optB86b-vdW run on a 5-layer stack of BN in Ab Bc Ca Bc Cb stacking, sites lettered from the bottom, anions in capitals (remark: not checked against measurements) finished: lattice constant (fixed at the lone layer's) = 2.510 Å, interlayer binding energy (per interface) = 25.49 meV/Å², electrostatic potential step (vacuum above minus below) = 141.9 mV, out-of-plane 2D polarization (positive upward) = 1.256 pC/m